First-principles data

| formula | system | method | remark | mean Bader charge on the bonded Si neighbors before the kick [e] |
|---|---|---|---|---|
| H/Si(100)-(2×1) (1 H per dimer atom) + HCl (2.5 nm⁻²) | recoil ejection of Cl from the surface, PKA: outermost Cl with 1 Cl–Si bond to the surface, direction: outward normal, cell: 1.18 nm², temperature: 0 K | r²SCAN | Bader's method divides the host's own bonds unreliably | 1.83 |